First-principles data

In the lab, MnS (cubic, Fm-3m) shows a density of 3.99 g/cm³ (theoretical density). We ran GGA-PBE on MnS (I-4m2) and found that its lattice constant a is 3.912 Å, its lattice constant c is 5.378 Å, its density is 3.510 g/cm³, its mean distance to the nearest neighbour is 2.374 Å, its shortest distance from Mn to its first shell of neighbours is 2.374 Å and its longest distance from Mn to its first shell of neighbours is 2.374 Å.
When HfSnS4 (P-3m1) (at 1 GPa) is calculated with PBE+D3(BJ), the lattice constant a is 3.616 Å, the lattice constant c is 11.35 Å, the density is 5.500 g/cm³, the mean distance to the nearest neighbour is 2.551 Å, the shortest distance from Hf to its first shell of neighbours is 2.537 Å and the longest distance from Hf to its first shell of neighbours is 2.537 Å.
We ran PBE+D3(BJ) on rhombohedral GaIn3S2Se2 (R3m) (-1.5% biaxial strain in the (0001) plane) and found that its lattice constant a is 3.828 Å, its lattice constant c is 49.02 Å, its density is 5.096 g/cm³, its mean distance to the nearest neighbour is 2.539 Å, its shortest distance from In to its first shell of neighbours is 2.524 Å and its longest distance from In to its first shell of neighbours is 2.786 Å.
We ran GGA-PBE on tetragonal ordered ZnS0.8Te0.2 (I-4m2) and found that its lattice constant a is 3.967 Å, its lattice constant c is 27.81 Å, its density is 4.421 g/cm³ and its mean distance to the nearest neighbour is 2.403 Å.
When trigonal MoN2Nb (P-3m1) (-3% uniaxial strain along [0001]) is calculated with GGA-PBEsol, the lattice constant a is 2.888 Å, the lattice constant c is 5.545 Å, the density is 8.989 g/cm³, the mean distance to the nearest neighbour is 2.160 Å, the shortest distance from Nb to its first shell of neighbours is 2.186 Å and the longest distance from Nb to its first shell of neighbours is 2.186 Å.
When hexagonal F9KMn3Rb2 (P63/mmc) is calculated with PBE+U, the lattice constant a is 6.145 Å and the lattice constant c is 15.14 Å.
When tetragonal Ag2NaPS4 (I-42m) is calculated with DFT-LDA, the lattice constant a is 5.970 Å, the lattice constant c is 9.390 Å, the density is 3.948 g/cm³ and the mean distance to the nearest neighbour is 2.244 Å.
We ran r²SCAN on monoclinic ordered Ge0.125Si0.875 (Pm) (+2.4% uniaxial strain along [001]) and found that its lattice constant a is 6.346 Å, its lattice constant b is 3.828 Å, its lattice constant c is 6.821 Å, its density is 2.698 g/cm³, its mean distance to the nearest neighbour is 2.368 Å and its shortest distance from Ge to its first shell of neighbours is 2.391 Å.
When cubic Br6K3P (Fm-3m) (at 1 GPa) is calculated with GGA-PBE, the lattice constant a is 11.15 Å, the density is 3.004 g/cm³ and the mean distance to the nearest neighbour is 2.881 Å.
We ran GGA-PBE on tetragonal Dy2MnS5Sr (I4/mcm) and found that its lattice constant a is 7.639 Å and its lattice constant c is 13.43 Å.
When GaAlN2 (P3m1) (+0.75% biaxial strain in the (0001) plane) is calculated with GGA-PBE, the lattice constant a is 3.195 Å, the lattice constant c is 5.124 Å, the density is 4.571 g/cm³, the mean distance to the nearest neighbour is 1.927 Å, the shortest distance from Ga to its first shell of neighbours is 1.960 Å and the longest distance from Ga to its first shell of neighbours is 1.986 Å.
Measurements on unstrained AlH3 (α, R-3c) find a = 4.449, c = 11.804 Å. When alpha-AlH3 (-1.6% biaxial strain in the (0001) plane) is calculated with GGA-PBE (remark: doubtful), the lattice constant a is 4.419 Å.